Calculated properties

gas-phase reaction NiI2 + NH3 → NiI(NH2) + HI | transition-state theory on PBE0-D3(BJ) (remark: not checked against measurements; the saddle lies below the separated products; the barrier from the reactants' complex may be much higher) | log10(k_obs/s⁻¹) under pseudo-first-order conditions, 100 Pa co-reactant, 200 °C -5.1 | log10(k_obs/s⁻¹) under pseudo-first-order conditions, 100 Pa co-reactant, 300 °C -3.4 | log10(k_obs/s⁻¹) under pseudo-first-order conditions, 100 Pa co-reactant, 400 °C -2.2
the gas-phase reaction SiMe3(NEt2) + HF → SiMe2F(NEt2) + CH4 | transition-state theory on ωB97M(2)//PBE0-D3(BJ) (remark: not checked against measurements; the barrier from the reactants' complex may be much higher) | log10(k_obs/s⁻¹) under pseudo-first-order conditions, 100 Pa co-reactant, 200 °C -13.3 | log10(k_obs/s⁻¹) under pseudo-first-order conditions, 100 Pa co-reactant, 300 °C -10.6 | log10(k_obs/s⁻¹) under pseudo-first-order conditions, 100 Pa co-reactant, 400 °C -8.7
the gas-phase reaction Rh(MeCp)(cod) + H2 → RhH(cod) + MeCpH, cod: 1,5-cyclooctadiene | transition-state theory on r2SCAN-D4//PBE0-D3(BJ) (remark: not checked against measurements; the saddle lies below the separated products; oxidative addition wasn't searched) | log10(k_obs/s⁻¹) under pseudo-first-order conditions, 100 Pa co-reactant, 200 °C -12.0 | log10(k_obs/s⁻¹) under pseudo-first-order conditions, 100 Pa co-reactant, 300 °C -8.2 | log10(k_obs/s⁻¹) under pseudo-first-order conditions, 100 Pa co-reactant, 400 °C -6.4
gas-phase reaction GaMe3 + H2S → GaMe2(SH) + CH4 | transition-state theory on ωB97M(2)//PBE0-D3(BJ) (remark: not checked against measurements; the barrier from the reactants' complex may be much higher) | log10(k_obs/s⁻¹) under pseudo-first-order conditions, 100 Pa co-reactant, 200 °C -3.6 | log10(k_obs/s⁻¹) under pseudo-first-order conditions, 100 Pa co-reactant, 300 °C -2.4 | log10(k_obs/s⁻¹) under pseudo-first-order conditions, 100 Pa co-reactant, 400 °C -1.6
gas-phase reaction Mn(EtCp)2 + HF → Mn(EtCp)F + EtCpH | transition-state theory on r2SCAN-D4//PBE0-D3(BJ) (remark: not checked against measurements; a ground state's spin is unsure; the products need a change of spin; the barrier from the reactants' complex may be much higher) | log10(k_obs/s⁻¹) under pseudo-first-order conditions, 100 Pa co-reactant, 200 °C -7.3 | log10(k_obs/s⁻¹) under pseudo-first-order conditions, 100 Pa co-reactant, 300 °C -5.5 | log10(k_obs/s⁻¹) under pseudo-first-order conditions, 100 Pa co-reactant, 400 °C -4.1
the gas-phase reaction Sn(OiPr)4 + H2O → Sn(OH)(OiPr)3 + iPrOH | transition-state theory on ωB97M(2)//PBE0-D3(BJ) (remark: not checked against measurements; the saddle lies below the separated products; the reactants first form a complex; the barrier from the reactants' complex may be much higher) | log10(k_obs/s⁻¹) under pseudo-first-order conditions, 100 Pa co-reactant, 200 °C 3.3 | log10(k_obs/s⁻¹) under pseudo-first-order conditions, 100 Pa co-reactant, 300 °C 3.2 | log10(k_obs/s⁻¹) under pseudo-first-order conditions, 100 Pa co-reactant, 400 °C 3.2
the gas-phase reaction SiH2Me2 + H2O → SiH2Me(OH) + CH4 | transition-state theory on PBE0-D3(BJ) (remark: not checked against measurements; the barrier from the reactants' complex may be much higher) | log10(k_obs/s⁻¹) under pseudo-first-order conditions, 100 Pa co-reactant, 200 °C -16.9 | log10(k_obs/s⁻¹) under pseudo-first-order conditions, 100 Pa co-reactant, 300 °C -13.5 | log10(k_obs/s⁻¹) under pseudo-first-order conditions, 100 Pa co-reactant, 400 °C -11.1
gas-phase reaction CoCp(CO)2 + H2O → Co(OH)(CO)2 + CpH | transition-state theory on CCSD(T)//PBE0-D3(BJ) (remark: not checked against measurements; the saddle lies below the separated products; a ground state's spin is unsure; a large T1 diagnostic; the products need a change of spin; the barrier from the reactants' complex may be much higher) | log10(k_obs/s⁻¹) under pseudo-first-order conditions, 100 Pa co-reactant, 200 °C -17.4 | log10(k_obs/s⁻¹) under pseudo-first-order conditions, 100 Pa co-reactant, 300 °C -13.9 | log10(k_obs/s⁻¹) under pseudo-first-order conditions, 100 Pa co-reactant, 400 °C -11.5
gas-phase reaction AsEt3 + HF → AsEt2F + C2H6 | transition-state theory on PBE0-D3(BJ) (remark: not checked against measurements; the barrier from the reactants' complex may be much higher) | log10(k_obs/s⁻¹) under pseudo-first-order conditions, 100 Pa co-reactant, 200 °C -18.3 | log10(k_obs/s⁻¹) under pseudo-first-order conditions, 100 Pa co-reactant, 300 °C -14.6 | log10(k_obs/s⁻¹) under pseudo-first-order conditions, 100 Pa co-reactant, 400 °C -11.9
gas-phase reaction Si2H6 + HF → SiH2(SiH3)F + H2 | transition-state theory on ωB97M-V//PBE0-D3(BJ) (remark: not checked against measurements; the barrier from the reactants' complex may be much higher) | log10(k_obs/s⁻¹) under pseudo-first-order conditions, 100 Pa co-reactant, 200 °C -10.4 | log10(k_obs/s⁻¹) under pseudo-first-order conditions, 100 Pa co-reactant, 300 °C -7.9 | log10(k_obs/s⁻¹) under pseudo-first-order conditions, 100 Pa co-reactant, 400 °C -6.1
gas-phase reaction ZrI4 + H2O → ZrI3(OH) + HI | transition-state theory on ωB97M-V//PBE0-D3(BJ) (remark: not checked against measurements; the barrier from the reactants' complex may be much higher) | log10(k_obs/s⁻¹) under pseudo-first-order conditions, 100 Pa co-reactant, 200 °C 1.2 | log10(k_obs/s⁻¹) under pseudo-first-order conditions, 100 Pa co-reactant, 300 °C 1.6 | log10(k_obs/s⁻¹) under pseudo-first-order conditions, 100 Pa co-reactant, 400 °C 1.9
the gas-phase reaction SiH2Br2 + NH3 → SiH2Br(NH2) + HBr | transition-state theory on PBE0-D3(BJ) (remark: not checked against measurements; the saddle lies below the separated products; the barrier from the reactants' complex may be much higher) | log10(k_obs/s⁻¹) under pseudo-first-order conditions, 100 Pa co-reactant, 200 °C 0.6 | log10(k_obs/s⁻¹) under pseudo-first-order conditions, 100 Pa co-reactant, 300 °C 0.9 | log10(k_obs/s⁻¹) under pseudo-first-order conditions, 100 Pa co-reactant, 400 °C 1.1